Task: estimate the PBE0-D3(BJ)//ωB97X-D3(BJ) result for the gas-phase dissociation In(EtCp)Me → InMe + EtCp (remark: not checked against measurements).
Answer: bond dissociation energy D_0 1.14 eV

Task: estimate the ωB97X-D3(BJ) result for the gas-phase reaction HfI4 + B(OH)(OSiH3)2 → Hf(OB(OSiH3)2)I3 + HI (second reactant: a molecular model of boron's hydroxyl; surface modeled: silica) (remark: the new group bends back onto the metal, which a surface may not allow).
Answer: newly formed Hf–O bond distance in product 1 1.99 Å, Mayer bond order between the newly bonded Hf and O atoms in the first product 0.97 and Hirshfeld charge q(Hf) in the first product 0.54 e

Q: What does DFT (r2SCAN) give for Si migration by the interstitial mechanism in C in Fd-3m (path: the lowest for long-range travel, charge 0) (remark: a change of spin could lower the barrier; this method missed its lab check)?
A: The ΔVm (> 0 if the migration barrier rises under compression) is -1.6 Å3, the dE_m/dε for in-plane biaxial strain, (001) plane (ε > 0 in tension, min. over orientations) is 44 meV/%, the dE_m/dε for in-plane biaxial strain, (001) plane (ε > 0 in tension, max. over orientations) is 132 meV/%, the minimum strain derivative of the migration barrier over orientations, uniaxial stress along [110] (tensile strain positive) is -240 meV/% and the (∂Em/∂ε)_max over orientations, uniaxial stress along [110], tension positive is 310 meV/%.

Q: What does DFT (r2SCAN) give for Si in Fd-3m, cubic (relaxed [100] tensile loading at a fixed hydrostatic pressure of 8 GPa, with the pressurized crystal as the stress and strain reference) (remark: past the first instability in r2SCAN)?
A: The true tensile stress at 22.5% strain is 33.4 GPa, the true tensile stress at 23.8% strain is 33.7 GPa, the true tensile stress at 25% strain is 33.5 GPa, the true tensile stress at 26.2% strain is 32.7 GPa and the true tensile stress at 27.5% strain is 31.5 GPa.

Q: What does optB88-vdW on rev-vdW-DF2 geometries give for an ordered monolayer of the silanetriol C12H28O3Si (O-H* + R-Si(OH)3 → O-Si(OH)2R* + H2O, R = dodecyl) on β-Si3N4(0001) with 6.0 OH and 6.0 NH per nm² (remark: not checked against measurements; the silanes aren't cross-linked; a small difference, which magnifies errors)?
A: The reaction energy ΔEr per molecule inserted into the monolayer (from 2.00 to 4.00 molecules/nm², negative if downhill) is -1.1 eV.

Q: What does RPBE//rev-vdW-DF2 give for CCCC* → CCC* + C* on Si-terminated tetragonal MoSi2(112) (remark: not checked against measurements; the surface itself rearranges)?
A: The reaction energy at infinite separation of the adsorbed species is 0.27 eV.

Task: estimate the transition-state theory on r2SCAN+rVV10 result for the reaction Hf(MeCp)2Me(OMe) → C14H19HfO* + H* (by C-H scission; Hf(MeCp)2Me(OMe) = methoxo(methyl)bis(methylcyclopentadienyl)hafnium) at a full inhibitor layer of butanal (bound by butanal → C4H7O* + ½ H2; 3.8 per nm²), less one molecule per cell, on pristine Ru(0001) (surface cell area 1.57 nm², p = 10 Pa) (remark: not checked against measurements; assumes that the H is carried off; with estimated vibrations).
Answer: log10(net TOF / s⁻¹) at 150 °C, without competing reactions -1.7, log10(net TOF / s⁻¹) at 250 °C, without competing reactions -2.2 and log10(net TOF / s⁻¹) at 350 °C, without competing reactions -2.5

Q: What does ωB97M-V/SMD//B3LYP-D4 with no outer waters give for the aqueous conversion of [CuF2(OH)(H2O)]⁻ (square planar, doublet) to [CuF2(OH)]⁻ (T-shaped, doublet) (balanced with H2O(l)) (remark: not checked against measurements)?
A: The standard Gibbs energy change at 25 °C is 15.1 kJ mol⁻¹.